Calculated properties

| Crystal | Symmetry | System | Method | Result |
|---|---|---|---|---|
| TiIrCo<sub>6</sub> | No. 123 | Ir-site Ag (Ag<sub>Ir</sub>), on 1 of 4 sublattice sites | PBEsol | lattice constant a 3.538 Å; c-axis length 7.184 Å; average distance from the impurity site to the 12 nearest atoms 2.547 Å; atomic volume change ΔΩ/Ω<sub>0</sub> 1.790 % |
| B-type scandium sesquioxide | No. 12 | O-site Se (Se<sub>O</sub>) (site 3 of 5), on 1 of 27 sublattice sites | HSE06 | lattice constant a 13.39 Å; unit cell dimension b 3.208 Å; c-axis length 8.083 Å; average distance from the impurity site to the 4 nearest atoms 2.509 Å; atomic volume change ΔΩ/Ω<sub>0</sub> 3.354 % |
| CdI2-type stannic selenide | - | Sn-site Rh (Rh<sub>Sn</sub>), on 1 of 9 sublattice sites | r2SCAN+D3(BJ) | lattice constant a 3.829 Å; c-axis length 5.955 Å; average distance from the impurity site to the 6 nearest atoms 2.508 Å; atomic volume change ΔΩ/Ω<sub>0</sub> -4.164 % |
| LaSc<sub>5</sub>Rh<sub>4</sub> | No. 123 | - | r2SCAN | lattice constant a 3.228 Å; c-axis length 18.41 Å; density 6.710 g/cm³; mean distance to the closest neighbouring atom 2.817 Å; shortest interatomic distance 2.748 Å |
| Zr2WTiTe8 | C2/m | - | rVV10 | lattice constant a 13.49 Å; unit cell dimension b 7.725 Å; c-axis length 6.665 Å; density 6.862 g/cm³; mean distance to the closest neighbouring atom 2.832 Å; conventional-cell β 90.26 degrees |
| Y<sub>2</sub>ScN<sub>3</sub> | No. 36 | Sc-site Cd (Cd<sub>Sc</sub>), 16.7% Cd doping | r2SCAN | lattice constant a 11.85 Å; unit cell dimension b 6.754 Å; c-axis length 4.807 Å; average distance from the impurity site to the 4 nearest atoms 2.375 Å; atomic volume change ΔΩ/Ω<sub>0</sub> 0.662 % |
| MgYSc<sub>2</sub>Zn<sub>4</sub> | No. 166 | - | r2SCAN | lattice constant a 4.722 Å; c-axis length 23.93 Å; density 5.008 g/cm³; mean distance to the closest neighbouring atom 2.861 Å; shortest interatomic distance 2.844 Å |
| V<sub>3</sub>B<sub>2</sub> | No. 127 | vanadium-site Sn (Sn<sub>V</sub>) (12-fold site), on 1 of 18 sublattice sites | r2SCAN | lattice constant a 5.739 Å; c-axis length 3.035 Å; average distance from the impurity site to the 12 nearest atoms 2.590 Å; atomic volume change ΔΩ/Ω<sub>0</sub> 2.340 % |